Simulation summary

formula	symmetry	case	functional	remark	result
Ga2AlPSb2	#119	neutral Ga antisite on the Sb site, periodic cell with 30 atoms	PBEsol	doubtful	net magnetic moment of the simulation cell (spin only) 0.130 μ_B; maximum local spin moment 0.014 μ_B
BaRuV2O8	#164	(10-10) slab, 4.8 Å thin film	HISS	-	maximum local spin moment 0.671 μ_B